r2SCAN gives N4 Sc1 Ti4 in C2/m, No. 12 a magnetic moment per atom of 0.00 Bohr magnetons per atom.
r2SCAN predicts that K1 O4 Y1 Zr1 in Pmc2_1, No. 26 has a magnetic moment per atom of 0.00 Bohr magnetons per atom.
r²SCAN+rVV10 predicts that Be1 Cu2 Ge1 S4 in I-42m, No. 121 has a magnetic moment per atom of 0.00 Bohr magnetons per atom.
r2SCAN gives Ga2 Mg1 Rh1 in Cmcm, No. 63 a magnetic moment per atom of 0.00 Bohr magnetons per atom.
r2SCAN predicts that La1 N2 in C2/c, No. 15 has a magnetic moment per atom of 0.00 Bohr magnetons per atom.
r2SCAN gives Ac3 Ge1 S2 in Pmma, No. 51 a magnetic moment per atom of 0.00 Bohr magnetons per atom.
r²SCAN+rVV10 predicts that ilmenite-type potassium metaantimonate has a magnetic moment per atom of 0.00 Bohr magnetons per atom.
r2SCAN gives ScAs (scandium arsenide) in P6_3/mmc, No. 194 a magnetic moment per atom of 0.00 Bohr magnetons per atom.
r²SCAN+U gives tetragonal zircon BVO in I4_1/amd, No. 141 a magnetic moment per atom of 0.00 Bohr magnetons per atom.
r2SCAN gives Bi2 C6 Zr7 in P-3m1, No. 164 a magnetic moment per atom of 0.00 Bohr magnetons per atom.
r2SCAN gives Er1 K5 Mo4 O16 in C2/c, No. 15 (remark: 4f moments left out) a magnetic moment per atom of 0.00 Bohr magnetons per atom.
r2SCAN gives Co3 Ni2 Pt1 in C2/m, No. 12 a magnetic moment per atom of 1.25 Bohr magnetons per atom.
r2SCAN predicts that Hf2Pd4Pt9 in I4/m has a magnetic moment per atom of 0.00 Bohr magnetons per atom.
r2SCAN gives Ge1 In1 Na1 O4 in Pnma, No. 62 a magnetic moment per atom of 0.00 Bohr magnetons per atom.
r2SCAN predicts that Nb9 O16 Rb4 in Fmm2, No. 42 has a magnetic moment per atom of 0.00 Bohr magnetons per atom.
r2SCAN gives C3 N1 Ti3 V1 in I4_132, No. 214 a magnetic moment per atom of 0.00 Bohr magnetons per atom.
r2SCAN predicts that Lu2Mg2O5 in Cmcm has a magnetic moment per atom of 0.00 Bohr magnetons per atom.
HSE06+D3 predicts that In2 Pb1 Te4 in R-3m, No. 166 has a magnetic moment per atom of 0.00 Bohr magnetons per atom.
r2SCAN gives Ac2 La1 N6 V2 in P4/nmm, No. 129 a magnetic moment per atom of 0.00 Bohr magnetons per atom.
HSE06 predicts that Cr2Si9C9P4 in P3m1 has a magnetic moment per atom of 0.00 Bohr magnetons per atom.
r2SCAN predicts that B8 Ga3 Mg1 O24 Ru4 in R-3, No. 148 has a magnetic moment per atom of 0.12 Bohr magnetons per atom.
r²SCAN+rVV10 predicts that Nb4 Se8 Si1 in P6_3mc, No. 186 has a magnetic moment per atom of 0.00 Bohr magnetons per atom.
r²SCANh predicts that In3Ga27Sn2O48 in P1 has a magnetic moment per atom of 0.00 Bohr magnetons per atom.
r2SCAN predicts that Th2RhP in Cmcm has a magnetic moment per atom of 0.00 Bohr magnetons per atom.
r2SCAN gives V3 W1 in Fm-3m, No. 225 a magnetic moment per atom of 0.00 Bohr magnetons per atom.
r2SCAN gives Au1 Bi3 Mn1 in P2_1/m, No. 11 a magnetic moment per atom of 0.00 Bohr magnetons per atom.
r2SCAN predicts that Ca2AgN in R-3m has a magnetic moment per atom of 0.00 Bohr magnetons per atom.
r2SCAN predicts that cubic double perovskite Sr2AlSbO6 has a magnetic moment per atom of 0.00 Bohr magnetons per atom.
r²SCAN+rVV10 gives Sn3 Te4 in R-3m, No. 166 a magnetic moment per atom of 0.00 Bohr magnetons per atom.
r2SCAN predicts that Co2 Ge1 Mn2 Ni2 Sn1 in P-4m2, No. 115 has a magnetic moment per atom of 1.18 Bohr magnetons per atom.
r²SCAN+rVV10 predicts that Mo2 Se1 Te3 in P6_3/mmc, No. 194 has a magnetic moment per atom of 0.00 Bohr magnetons per atom.
r2SCAN predicts that AgCuI2 in I-42d has a magnetic moment per atom of 0.00 Bohr magnetons per atom.